Computed values

r2SCAN gives amorphous indium-yttrium oxide with a cation ratio of In:Y = 5:1 (remark: a learned potential made the glass; not checked against measurements) a fraction of O atoms with coordination number 3 of 17 %, a fraction of O atoms with coordination number 4 of 80 % and a fraction of O atoms with coordination number 5 of 2 %.
r2SCAN predicts that amorphous indium-zinc oxide with a cation ratio of In:Zn = 2:1 (remark: a learned potential made the glass) has a fraction of O atoms with coordination number 3 of 23 %, a fraction of O atoms with coordination number 4 of 76 % and a fraction of O atoms with coordination number 5 of 2 %.